DFT-PBEsol gives MgZn4SSe4 in R3m a direction-averaged hole mass mh (harmonic mean) of 0.278 m₀, a GH of 25.00 GPa, a Hill-averaged Young's modulus of 66.20 GPa, a C11 of 103.3 GPa and a C12 of 44.57 GPa.
DFT-PBEsol gives KGaPo2 in I4/mcm a B0 of 19 GPa.
DFT-r2SCAN gives CaMgSi2Ge in Pm an average volume per atom of 23.2 Å³ per atom.
DFT-HSE06 predicts that Sr4BaS5 in I4/mmm (remark: without LO-TO splitting) has a maximum zone-center phonon frequency (no LO-TO splitting) of 267 cm-1.
DFT-PBEsol predicts that HfSnO4 in C2/c (+1.5% biaxial strain parallel to (100)) has a lowest optical phonon frequency at Γ (imaginary shown as negative) of 101.3 cm-1, an average ε∞ of 5.068 and a directionally averaged long-wavelength refractive index of 2.251.
PET-OMat-S (machine-learned potential) gives MgYIr2Ga2 in P-3m1 a B0 of 105 GPa.
GAM predicts that Sr2Pd2Au2Si3Ge in C2 has a ΔHf of -0.36 eV per atom.
HISS predicts that Ca2La2O2S3 in C2/m has a computed band gap of 3.51 eV.
TPSS predicts that CaSiTeO6 in P312 has a computed band gap of 3.47 eV.
AM05 predicts that CaRhO6I in P312 (remark: without LO-TO splitting) has a maximum zone-center phonon frequency (no LO-TO splitting) of 654 cm-1.
PET-OMAD-S (machine-learned potential) gives LiAgGa2Te4 in I-4 an average volume per atom of 29.6 Å³ per atom.
OFR2 gives TiAu2Zn in P4/mmm (keeping the ScAu2Zn lattice) an electronic DOS in a window of about ±0.2 eV centered on the Fermi energy of 0.617 states/eV per atom, an average Fermi velocity of 4.814 10⁵ m/s, a spin polarisation near the Fermi level of 25.46 % and a maximum spin magnetic moment on a single atom of 0.751 Bohr magnetons.
DFT-PBEsol predicts that In7PAs6 in R3m (remark: without LO-TO splitting) has a maximum zone-center phonon frequency (no LO-TO splitting) of 309 cm-1.
DFT-PBEsol gives InAlBAs3 in Pmn2_1 a B0 of 76 GPa.
DFT-HSE06 predicts that Be4ZnCd3Se8 in P1 has a computed band gap of 3.00 eV.
GW (G₀W₀@r2SCAN) predicts that In2C3N6 in C2/m (uniaxial strain ε = +1.5% along [100]) has a computed band gap of 2.70 eV.